Simulation summary

HSE06 on r2SCAN geometries run on amorphous InGaZnO4 of low density (5.53 g/cm³), In atom (bonded to 5 O at 2.06 to 2.22 Å), defect-free, quenched sample 4 (remark: such values missed their lab check, which had only other elements; a learned potential made the glass) finished: quadrupole coupling C_Q of ¹¹⁵In = -258 MHz
ωB97M-V//ωB97X-D3(BJ) run on gas-phase reaction C6H5NH2 + Si(O)(OSiH3)2 → Si(OH)(OSiH3)2(NHC6H5), second reactant: a molecular model of a silanone, which is an Si=O; surface modeled: silica (remark: not checked against measurements) finished: activation enthalpy at 298 K (from separated reactants, singlet path) = -89.9 kJ/mol
B3LYP-D4/C-PCM run on aqueous cleavage of the Sn-O bond of Sn(OH)3-OIn(OH)2(H2O) (a cluster model of an oxide of In, Ga, Zn or Sn, such as IGZO or ITO) by HF, with 3 extra explicit water molecules and 1 M etchant, route where the new group first attaches to the metal (remark: this method missed its lab check; the metal has fewer neighbors than in many solids, so may react far more easily than its film; the metal may hold too few waters; ωB97M-V's barriers on metals are below measured ones; forms with a further bridge, which can be much lower, were left out) finished: Gibbs energy rise at 25 °C (between the two points that set ωB97M-V's barrier) = 50.0 kJ/mol
DFT-LDA run on a (001) superlattice of anatase TiO2 and HfO2, 3 and 1 cation planes in turn, stress-free, space group P-421m, the ideal anatase cell's axes a ≤ b, single domain at 0 K and fixed strain (remark: the same calculation in r2SCAN+rVV10 missed its lab check; functionals disagree on whether it's polar) finished: permittivity between fields of ±1 MV/cm (normal to the layers) = 19.6, polarization induced by 1 MV/cm (normal to the layers) = 1.65 μC/cm², energy density stored at 1 MV/cm (normal to the layers) = 0.82 J/cm³
HSE06-D3//r2SCAN+rVV10 run on TiBr4 adsorbed on the hydroxylated monoclinic ZrO2 (-111) surface (4.5 bridging OH/nm²), molecularly adsorbed at 0.75 per nm² (remark: not checked against measurements; a bond of the surface opens) finished: adsorption energy (negative if bound) = -3.41 eV
DFT (PBEsol) run on Ru(0001), with a full layer of H in fcc hollows, band of the in-plane vibration of H bonded to three Ru (the higher in wavenumber of 2 such; 6 modes per cell), A_cell = 1.0 nm² (remark: such values missed their lab check in r2SCAN+rVV10) finished: harmonic wavenumber (intensity-weighted mean) = 948 cm-1
binary-encounter-Bethe (BEB) theory on Hartree-Fock orbitals with an ωB97M-V threshold run on gaseous BCl(NH3), name: amminechloroboron (remark: not checked against measurements) finished: peak total electron-impact ionization cross section = 8.94 Å², electron energy at the peak of the ionization cross section = 66 eV
B2GP-PLYP-D3(BJ)//ωB97X-D3(BJ) run on homolytic cleavage of the Nb–Br bond in gaseous NbBr (remark: not checked against measurements; includes a large, rough spin-orbit shift) finished: bond dissociation energy at 0 K = 4.01 eV
HSE06 on r2SCAN+rVV10 geometries run on ZrO2 (polar orthorhombic Pca2₁) doped with Ba on 3.12% of the cation sublattice and charge-balanced by vacancies on 1.56% of O sites, ε = 0% (biaxial), (111) film, Zr31BaO63 SQS supercell, uniform P reversal along the tetragonal-mediated path (remark: not checked against measurements; the reversed state isn't stable) finished: barrier to reach the tetragonal phase = 33.9 meV per formula unit
DFT (r2SCAN) run on InGaZnO4 (space group R3m) doped with 3.1×10²¹ cm⁻³ La on 25% of the In sites, crystalline, separate Ga and Zn layers, periodic dopants (q = 0), undoped r2SCAN cell, w/o SOC (remark: not checked against measurements) finished: band velocity relative to the undoped band's (corrected for the array's band folding, conduction band, at the level that one electron per dopant would reach) = 1.03, spectral weight kept by the unfolded band (conduction band, at the level that one electron per dopant would reach) = 89 %, share of the band on La (conduction band, at the level that one electron per dopant would reach) = 0.9 %, share of the band on the replaced atom before doping (conduction band, at the level that one electron per dopant would reach) = 6.0 %
rev-vdW-DF2//r2SCAN+rVV10 run on fluorine-passivated α-Al2O3(0001) with 15.3 fluorine atoms per nm², ligand transfer F* + HCOOH → HCOO* + HF, which hands HCOO to a top Al atom (originally bonded to 3 O and 3 F), A = 1.37 nm² per surface cell (remark: not checked against measurements; the ligand ends on another atom) finished: reaction energy (from the separated reactants to the separated products) = 0.68 eV
r2SCAN ΔSCF on HSE06 geometries run on Si3N4 on polar Al0.25Ga0.75N surfaces, N atom (bonded to 3 Si at 1.73 to 1.79 Å; 5.7 Å into the amorphous Si3N4 from the interface at the metal face (0001) of Al0.25Ga0.75N) in a stack (remark: atoms' shifts narrowly missed their lab check; one small model of the interface; includes this model's interface dipole) finished: core-level N 1s binding-energy shift (relative to the mean line inside the Al0.25Ga0.75N) = 0.39 eV
r2SCAN+rVV10 run on wurtzite AlN with 8.33% Zn and 8.33% Zr on the cation sublattice, (0001)-oriented film at +2% biaxial strain, single Al40Zn4Zr4N48 special quasirandom structure (remark: this method missed its lab check) finished: optical permittivity perpendicular to c = 4.74, optical permittivity along c = 4.99
rev-vdW-DF2 run on direct dissociation of SiC* to adsorbed C and adsorbed Si over Rh(211) finished: C-Si distance in the transition state (breaking bond) = 2.23 Å, magnitude of the transition state's imaginary frequency (rigid slab) = 21 cm-1, net Bader charge on the adsorbate in the transition state = 0.13 e, zero-point correction to the forward barrier = -0.04 eV
r2SCAN+rVV10 run on a free-standing (001) film of 8 cation layers cut from monoclinic (P21/c) Hf0.5Zr0.5O2, Hf and Zr in alternate planes, with 2 × (O replaced by 2 F) on each face per 27 Å² cell (remark: not checked against measurements) finished: surface stress along the cell's 5.11 Å edge (positive if tensile) = -0.59 N/m, surface stress perpendicular to the cell's 5.11 Å edge (positive if tensile) = -0.60 N/m, magnitude of the shear surface stress along the cell's 5.11 Å edge = 1.41 N/m
HSE06-D3(BJ)//r2SCAN+rVV10 run on otherwise clean Si(001)-2×1, with its top layer of Ge, reaction GeH2* → Ge* + H2(g) (elimination from an adsorbed fragment; the group's H leaves with one of its own H atoms) bridging neighbouring atoms of two dimers in one row (Ge and Ge), 2.36 nm² cell (remark: not checked against measurements; other bonds change too; the surface rearranged as it relaxed) finished: reaction energy (to the separated products) = 0.25 eV, reaction energy (to the adsorbed products, before desorption) = 0.21 eV, desorption energy of the gaseous product = 0.04 eV